Compound & Case & Method & Remark & Result \\
\hline
Si(100)-2×1 surface saturated with H–Si–Si–OH dimers, all oriented the same way within a row & C atom (in C4H8O; bonded to H, O and C, and to Si of the surface) of reacted butanal (inserted into a surface Si-Si bond), surface concentration Γ = 0.85 nm⁻² & PBEsol ΔSCF on r2SCAN+rVV10 geometries & not checked against measurements; other products may be lower & core-level C 1s binding-energy shift (relative to C bonded to H, O and C in gaseous butanal) -3.57 eV \\
clean (110) surface of molybdenum & C atom (in C3H7Si; bonded to 3 H and C) of reacted Si(nPr)Cl3 (split into C3H7Si (on Mo) and 3 × Cl (on Mo)), surface concentration Γ = 0.89 nm⁻² & r2SCAN ΔSCF on r2SCAN+rVV10 geometries & not checked against measurements; other products may be lower; the hole is probably overscreened in this small cell; a charge-transfer final state, so the main line may lie higher & core-level C 1s binding-energy shift (relative to C bonded to 3 H and C in gaseous Si(nPr)Cl3, after adding the adsorbate-free surface's work function) -0.97 eV; final-state (screening) part of the C 1s shift (relative to C bonded to 3 H and C in gaseous Si(nPr)Cl3, after adding the adsorbate-free surface's work function) -1.03 eV \\